Q: What does HSE06 give for SrLaAsSe (C2)?
A: The ΔE relative to the R3m configuration is 10.07 meV atom⁻¹.

Q: What does HSE12s give for Ti₂Ta₂Ru₂Co₃Ni₃ (P1, No. 1) (remark: doubtful: it includes the strain energy of another functional's geometry)?
A: The ΔE relative to the R3m configuration is 4.431 meV atom⁻¹.

Task: estimate the r²SCAN result for Ga3AlN3P (Ima2).
Answer: ΔE relative to the R3m configuration 19.86 meV atom⁻¹

Q: What does RPA@r²SCAN give for ordered InAs₀.₅Sb₀.₅ (P4̄m2, No. 115)?
A: The ΔE relative to the R3m configuration is -5.309 meV atom⁻¹.

Task: estimate the PET-OMat-S (machine-learned potential) result for Rb₃TaSeTe₃ (Cmc2₁, No. 36) (ordered Cm structure with 40% unlike-atom pairs) (remark: doubtful: the cells may differ in a second way, such as a distortion that only some of them made, so their differences needn't come from the stated change).
Answer: ΔE relative to the R3m configuration -1.848 meV atom⁻¹

Q: What does LDA give for K₃TaSeTe₃ (Cmc2₁, No. 36) (ordered Cm structure with 39% unlike-atom pairs) (remark: doubtful: it includes the strain energy of another functional's geometry)?
A: The ΔE relative to the R3m configuration is 0.828 meV atom⁻¹.

Q: What does GFN1-xTB (tight binding) give for ordered Mo₀.₇₅W₀.₂₅Se₂ (Pm, No. 6) (remark: doubtful: it relaxed to a cell whose proportions differ from the given one's by over 8%)?
A: The ΔE relative to the R3m configuration is -0.061 meV atom⁻¹.

Task: estimate the GFN1-xTB (tight binding) result for Bi₃SbTe₆ (R3̄m, No. 166) (ordered R3̄m structure with 17% unlike-atom pairs).
Answer: ΔE relative to the R3m configuration -3.239 meV atom⁻¹

Task: estimate the PBEsol result for PbGe₃Te₄ (Cm, No. 8).
Answer: ΔE relative to the R3m configuration -21.61 meV atom⁻¹